First-principles data

monoclinic TiTaRu2 intermetallic (P2/m, #10) by DFT-LDA => density of states within about 0.2 eV of the Fermi level 0.878 states/eV per atom, mean Fermi velocity 4.886 10⁵ m/s
orthorhombic magnesium tin oxide (MgSnO2) (Imma, #74) by DFT-LDA => volume 16.0 Å³ per atom
cubic CoFe intermetallic (Pm-3m, #221) by DFT (PBE) (remark: doubtful) => mean Fermi velocity 3.982 10⁵ m/s
NaLi2Bi3S6 (C2/m), -1.5% biaxial strain in the (010) plane by MACE-MPA-0 (machine-learned potential) => volume 22.3 Å³ per atom